Simulation summary

DFT (PBE) predicts that a 2D form of WMoS4 (-0.5% in-plane biaxial strain) has an energy relative to the unstrained cell of 0.976 meV/atom and a mean in-plane stress, positive in tension of -0.879 N/m.

DFT (PBEsol) gives MgCd2Zn3O6 (space group Cm) (uniaxially strained by -3% along [001]) an energy relative to the unstrained cell of 2.965 meV/atom and a uniaxial stress, positive in tension of -2.229 GPa.

DFT (r2SCAN) gives AgAu2Sn (space group Pmm2) (uniaxially strained by +1.2% along [010]) (remark: doubtful: the k-mesh, or the interpolation on it, may be too coarse) an energy relative to the unstrained cell of 0.653 meV/atom and a uniaxial stress, positive in tension of 0.714 GPa.

DFT (PBEsol) gives α-B (space group R-3m) (uniaxial ε_[1-100] = +3%, ε⊥ = 0) an energy relative to the unstrained cell of 8.743 meV/atom and a uniaxial stress, positive in tension of 12.79 GPa.

DFT (PBE) predicts that Cs2Pt3S2Se2 (space group Fmm2) (-1% biaxial strain in the (001) plane) has an energy relative to the unstrained cell of 1.479 meV/atom and a mean in-plane stress, positive in tension of -0.770 GPa.

MACE-MPA-0 (machine-learned potential) predicts that Co8Si3Ge (space group Pm) (biaxially strained by +1.5% in the (001) plane) has an energy relative to the unstrained cell of 4.933 meV/atom and a mean in-plane stress, positive in tension of 4.673 GPa.

rigid-ion Morse (force field) gives Ba2TiSnO6 (space group P4/mmm) (biaxially strained by -2.25% in the (110) plane) an energy relative to the unstrained cell of 14.63 meV/atom and a mean in-plane stress, positive in tension of -8.015 GPa.

DFT (PBE) predicts that SnSi5C6 (space group P3m1) (uniaxially strained by -2% along [0001]) has an energy relative to the unstrained cell of 6.939 meV/atom and a uniaxial stress, positive in tension of -9.710 GPa.

rev-vdW-DF2 predicts that MoSeTe (space group Pm) (+1.5% uniaxial strain along [001]) has an energy relative to the unstrained cell of 0.534 meV/atom and a uniaxial stress, positive in tension of 0.607 GPa.

PET-MAD-S 1.6 (machine-learned potential) predicts that Sr2Bi2O4BrCl (space group Amm2) (biaxially strained by -0.75% in the (001) plane) has an energy relative to the unstrained cell of 0.987 meV/atom and a mean in-plane stress, positive in tension of -1.005 GPa.

PET-OMat-S (machine-learned potential) predicts that Zn4SnSiO8 (space group F-43m) (sheared by +1.2% between the [110] and [001] axes) has an energy relative to the unstrained cell of 0.326 meV/atom and a shear stress of 0.781 GPa.

DFT (PBEsol) gives YScN2 (space group C2/m) ((001) biaxial strain, ε∥ = +3%, ε⊥ = 0) an energy relative to the unstrained cell of 29.83 meV/atom and a mean in-plane stress, positive in tension of 11.78 GPa.